{"compound": "InSeO3F", "space_group": "P-1", "system": "with the lattice vectors of ScSeO3F", "method": "PBEsol", "onset of strong absorption (10 per μm) [eV]": 4.165, "reflectance at 589 nm [%]": 11.11, "refractive index at 589 nm": 2.000, "extinction coefficient at 589 nm": 0.000, "refractive index at 193 nm": 1.873, "extinction coefficient at 193 nm": 0.945}
{"compound": "bismuth selenide Bi2Se3", "space_group": "P-42_1c", "method": "PBEsol", "onset of strong absorption (10 per μm) [eV]": 1.340, "reflectance at 589 nm [%]": 50.57, "refractive index at 589 nm": 4.287, "extinction coefficient at 589 nm": 2.596, "refractive index at 193 nm": 1.023, "extinction coefficient at 193 nm": 1.600}
{"compound": "potassium zirconium oxide K2Zr2O5", "space_group": "C2/m", "method": "r²SCAN", "onset of strong absorption (10 per μm) [eV]": 5.502, "reflectance at 589 nm [%]": 8.620, "refractive index at 589 nm": 1.831, "extinction coefficient at 589 nm": 0.000, "refractive index at 193 nm": 2.542, "extinction coefficient at 193 nm": 0.595}
{"compound": "copper bismuth indium selenide Cu2BiInSe4", "space_group": "I-42m", "method": "HSE06", "onset of strong absorption (10 per μm) [eV]": 2.100, "reflectance at 589 nm [%]": 33.34, "refractive index at 589 nm": 3.666, "extinction coefficient at 589 nm": 0.477, "refractive index at 193 nm": 2.064, "extinction coefficient at 193 nm": 1.905}
{"compound": "BaAgPO4", "space_group": "I-4", "method": "MGGAC", "onset of strong absorption (10 per μm) [eV]": 6.193, "reflectance at 589 nm [%]": 5.823, "refractive index at 589 nm": 1.636, "extinction coefficient at 589 nm": 0.000, "refractive index at 193 nm": 2.080, "extinction coefficient at 193 nm": 0.267}
{"compound": "Pb6S2SeTe3", "space_group": "C2/m", "system": "+1.5% biaxial strain in the (001) plane, other dimensions held", "method": "MN12-SX", "onset of strong absorption (10 per μm) [eV]": 2.037, "reflectance at 589 nm [%]": 48.85, "refractive index at 589 nm": 5.567, "extinction coefficient at 589 nm": 0.636, "refractive index at 193 nm": 0.779, "extinction coefficient at 193 nm": 1.577}
{"compound": "TeSe2", "space_group": "P4_12_12", "method": "HSE06", "onset of strong absorption (10 per μm) [eV]": 1.698, "reflectance at 589 nm [%]": 43.75, "refractive index at 589 nm": 4.463, "extinction coefficient at 589 nm": 1.376, "refractive index at 193 nm": 0.984, "extinction coefficient at 193 nm": 1.510}
{"compound": "Ba5BiPO2", "space_group": "Cm", "method": "PBEsol", "onset of strong absorption (10 per μm) [eV]": 1.669, "reflectance at 589 nm [%]": 39.72, "refractive index at 589 nm": 3.658, "extinction coefficient at 589 nm": 1.605, "refractive index at 193 nm": 1.295, "extinction coefficient at 193 nm": 1.288}
{"compound": "AuInS2", "space_group": "Pna21", "method": "r²SCAN", "onset of strong absorption (10 per μm) [eV]": 2.642, "reflectance at 589 nm [%]": 25.49, "refractive index at 589 nm": 3.039, "refractive index at 193 nm": 2.118, "extinction coefficient at 193 nm": 1.887}
{"compound": "Ag2AsOF5", "space_group": "Imm2", "system": "(001)-plane biaxial strain: -2%", "method": "HSE06", "onset of strong absorption (10 per μm) [eV]": 7.363, "reflectance at 589 nm [%]": 3.409, "refractive index at 589 nm": 1.453, "extinction coefficient at 589 nm": 0.000, "refractive index at 193 nm": 1.556, "extinction coefficient at 193 nm": 0.071}
{"compound": "Sr2SeI2", "space_group": "P-3m1", "method": "LDA", "onset of strong absorption (10 per μm) [eV]": 3.374, "reflectance at 589 nm [%]": 16.01, "refractive index at 589 nm": 2.334, "extinction coefficient at 589 nm": 0.000, "refractive index at 193 nm": 2.063, "extinction coefficient at 193 nm": 1.523}
{"compound": "Bi2Ge2S7", "space_group": "C2/m", "method": "LAK", "onset of strong absorption (10 per μm) [eV]": 1.943, "reflectance at 589 nm [%]": 29.92, "refractive index at 589 nm": 3.320, "extinction coefficient at 589 nm": 0.537, "refractive index at 193 nm": 1.690, "extinction coefficient at 193 nm": 1.548}